{"formula": "WB4", "sg": "P63/mmc, hexagonal", "xc": "r2SCAN meta-GGA", "calculated band gap E_g [eV]": 0.0}
{"formula": "Ag2InAlO4", "sg": "C2/c", "xc": "r2SCAN meta-GGA", "ΔH_f [eV/atom]": -1.7}